compound & space group & system & method & remark & result \\
\hline
α-TiCl3 & R-3 & - & r2SCAN+D3(BJ) & - & maximum atom-resolved spin moment 0.866 μ_B \\
ordered Ta0.5Nb0.5N & P-6m2 & - & DFT-LDA & - & lowest ω_opt(Γ) (< 0 if imaginary) 186.8 cm-1 \\
CoNiPt2 & Pmmm & - & DFT (PBE) & - & net magnetization 0.86 μ_B/atom \\
w-BN & P6_3mc & (10-10)-oriented surface, film 11.1 angstroms in thickness & revTPSS & - & ionisation energy 6.38 eV \\
Pt3Au2Ag & Amm2 & (010) surface, 4.2 Å film & BLYP & - & WF 4.67 eV \\
CoFe2O3 & I4/mmm & (001)-oriented surface, film 12.6 angstroms in thickness & DFT (PBE) & - & theoretical electronic band gap 0.00 eV \\
AsBi4ClTe4 & C2/m & - & MACE-MPA-0+D3(BJ) (machine-learned potential) & - & lowest ω_opt(Γ) (< 0 if imaginary) 30.76 cm-1 \\
rutile TiO2 & P42/mnm & In substituting for Ti, 25% In & DFT (PBEsol) & doubtful: the moment doesn't fit the electron count, so bands are partly filled on this k-mesh & net spin magnetisation per cell 0.840 μ_B; maximum atom-resolved spin moment 0.180 μ_B \\
AlAs & - & (110)-cut slab, approx. thickness 14 Å, N instead of the outermost As & HSE06 hybrid DFT & - & theoretical minimum direct band gap 0.551 eV \\
Au3Pd & C2/m & - & EAM (force field) & - & mean atomic volume 16.4 A^3/atom \\
Al4Cu & Immm & (010)-oriented surface, film 7.7 angstroms in thickness & EAM (force field) & - & surface formation energy 1.09 J/m^2 \\
F6InSc & R-3 & (10-10)-oriented surface, film 8.1 angstroms in thickness & r2SCAN meta-GGA & doubtful: the cells may differ in a second way, such as a distortion that only some of them made, so their differences needn't come from the stated change & ionisation energy 9.50 eV \\